ZrN (space group Fm-3m), in uniaxial strain normal to (111), lateral lattice held; RPBE (remark: past the first instability in r2SCAN); tensile Cauchy stress σ at a strain of 18% 49.8 GPa; tensile Cauchy stress σ at a strain of 21% 55.1 GPa; tensile Cauchy stress σ at a strain of 24% 59.8 GPa; tensile Cauchy stress σ at a strain of 27% 63.8 GPa; tensile Cauchy stress σ at a strain of 30% 67.3 GPa; tensile Cauchy stress σ at a strain of 33% 70.2 GPa
gas-phase ligand exchange between MoBr₄ and SiH₂I₂ to form MoBr₃I and SiH₂BrI; CCSD(T)//ωB97X-D3(BJ) (remark: not checked against measurements); enthalpy change of the reaction at 298 K -14.1 kJ mol⁻¹
monoclinic ZrO₂, complex formed by niobium incorporated on the zirconium sublattice and silicon incorporated on the zirconium sublattice, charge 0, C1 symmetry, local vibrational mode: the highest of 2, mainly a stretch of O-Si; r²SCAN (remark: its lab check passed, but had no case like this); change in harmonic wavenumber when the defect's silicon-28 atom is replaced by silicon-30 -5.9 cm-1; ¹⁶O → ¹⁸O isotope shift of the harmonic frequency for an O atom 1.64 Å from the defect Si atom -37.7 cm-1
thermal atomic layer deposition of W on W(110) from W(CH₃)₆ and H₂, with W(CH₃)₆ dosed first, doses: 10 Pa for 2 s then 100 Pa for 10 s, with 5 s purges; a mean-field microkinetic model on RPBE//rev-vdW-DF2 (worse than guessing on published processes) (remark: this model missed its lab check; the model has no sink for the precursor's carbon, so any that stays limits growth; saturation is unsure, as dense layers rebuild the surface; no growth of W; that may be false, as this functional puts deposition too far uphill); net W loading per cycle at T = 100 °C 0.00 atoms/nm²; net W loading per cycle at T = 200 °C 0.00 atoms/nm²; net W loading per cycle at T = 300 °C 0.00 atoms/nm²; net W loading per cycle at T = 400 °C 0.00 atoms/nm²